transition-state theory on rev-vdW-DF2//r2SCAN+rVV10 (no better than guessing on published processes) predicts that the initial uptake of tetrakis(tert-butoxo)hafnium after the inhibitor 3-hexyne (100 Pa; a layer with a one-molecule gap in each cell wherever it stays) on bare W(110) versus amorphous Si3N4 with 4.3 NH2 and 4.3 NH per nm² (precursor at 10 Pa) (remark: this method missed its lab check on sticking probabilities; first steps on ideal surfaces, not a film's selectivity; one patch of a glass that a learned potential made; the slab has a lower form; this approach missed its lab check on selectivity; uptake on W(110) is rough) has a log10 of the relative uptake rate on W(110) versus Si3N4 at 150 °C of -9.6, a log10 of the relative uptake rate on W(110) versus Si3N4 at 250 °C of -7.8 and a log10 of the relative uptake rate on W(110) versus Si3N4 at 350 °C of -6.6.